Computed values

| formula | symmetry | case | functional | remark | result |
|---|---|---|---|---|---|
| Ti2AlN | P63/mmc | B trapped at a vacancy of Al, B next to 6 Al and 6 Ti | DFT (r2SCAN) | - | vibrational energy ħω of B in the fixed host (lowest of three modes) 17 meV; vibrational energy ħω of B in the fixed host (middle of three modes) 19 meV; vibrational energy ħω of B in the fixed host (highest of three modes) 34 meV |
| BP (F-43m) with Te on 1.56% of the P sites (6.7×10²⁰ cm⁻³) | - | periodic array of neutral dopants, at the undoped r2SCAN lattice, no spin-orbit coupling | DFT (r2SCAN) | not checked against measurements | number of free electrons per dopant 1 |
| cubic copper (Cu) | Fm-3m, no. 225 | substitutional Os on the Cu site at the 1/2⟨110⟩ 60° dislocation, 1/2⟨110⟩(111) slip system, dislocation line along ⟨110⟩, one defect every 7.6 Å along the dislocation | DFT (PBEsol) | - | distance from Os to its nearest atom (in the bulk) 2.54 Å; Löwdin charge of Os (in the bulk) -0.59 e |
| surface-fluorinated α-Al2O3(0001), 10.2 F nm⁻² | - | top Al atom (originally bonded to 3 F and 3 O) carrying 1 H (the surface has 1 F fewer), surface: rebuilt, cell area: 1.37 nm² | r²SCAN+rVV10 | a state may be metastable; the surface has many rebuilt forms, and lower ones may exist | outward displacement of the Al atom 0.18 Å |
| a single Zn adatom on monolayer h-BN | - | - | rev-vdW-DF2 | the same calculation in r2SCAN+rVV10 missed its lab check on metal adatoms | adsorption energy from the free atom (negative if bound) -0.122 eV |
| Al on Si's site near the interface of nitrided SiO2 on the polar faces of 4H-SiC | - | interface 1 of nitrided SiO2 on Si-face 4H-SiC (0001), 5.8 Å into the 4H-SiC | TASK | one site in one model; the same calculation in HSE06 missed its lab check | transition level above valence band of 4H-SiC (0/-1) 0.28 eV |
| α-cristobalite SiO2 (101) with silanol number αOH = 4.9 nm⁻² (single silanols) | - | N atom (in C8H21N2Sn; bonded to 2 C and Sn; accepting an H bond from O; one of 2 alike) of the adsorbed product of the step O-H* + Sn(tBu)(NMe2)3 → O-Sn(tBu)(NMe2)2* + HNMe2, adsorption density 0.61 nm⁻² | r²SCAN on r²SCAN+rVV10 geometries | the product may have lower forms | Bader charge of N (ground state) -1.24 e; Bader charge of N (with the core hole, counting its charge) -1.17 e; adsorbate's gain of Bader electrons with the core hole (which overstates the charge transfer) 0.13; range of the initial-state N 1s shifts over the like atoms (highest less lowest) 0.24 eV |
| amorphous Ga2O3 | - | O atom (of those within 4 Å) whose 1s level changes most at an O vacancy (charge +2) | r²SCAN with half a core hole | such values missed their lab check; a learned potential made the glass; some sites aren't minima in HSE06; some sites include a lasting rearrangement of the glass | onset of the O K-edge absorption (where the cross-section reaches 0.25 Mb, with 1 eV broadening, calibrated to ZnO's measured peak, mean over 39 sites) 532.68 eV; onset of the O K-edge absorption (where the cross-section reaches 0.25 Mb, with 1 eV broadening, calibrated to ZnO's measured peak, lowest of 39 sites) 530.69 eV; onset of the O K-edge absorption (where the cross-section reaches 0.25 Mb, with 1 eV broadening, calibrated to ZnO's measured peak, highest of 39 sites) 533.62 eV; scatter (1σ) of the onset of the O K-edge absorption (over 39 sites) 0.57 eV; onset of the O K-edge absorption (where the cross-section reaches 0.25 Mb, with 1 eV broadening, calibrated to ZnO's measured peak, mean over the 34 sites where it's bonded to 3 Ga) 532.81 eV; onset of the O K-edge absorption (where the cross-section reaches 0.25 Mb, with 1 eV broadening, calibrated to ZnO's measured peak, mean over the 3 sites where it's bonded to 4 Ga) 532.36 eV |